DFT results

1. 3C-SiC (F-43m): RPA@r2SCAN relative total energy (P63mc phase taken as zero) -2.31 meV/atom
2. PdBaO3 (P63/mmc): LDA (remark: doubtful: it includes the strain energy of another functional's geometry) relative total energy (P63mc phase taken as zero) 14.35 meV/atom